Calculated properties

[RPBE-D3(0) on r²SCAN+rVV10 geometries] individual H2O molecule on an unsupported graphene monolayer containing a single-ring six-vacancy cluster with 6 N_C substitutions on its rim (remark: r2SCAN+rVV10 missed its lab check on the few such cases measured; partly strain, at r2SCAN+rVV10's lattice constant): relative energy of the membrane-crossing TS (free gas + sheet = 0) = 0.033 eV, penetration barrier relative to the physisorption minimum = 0.56 eV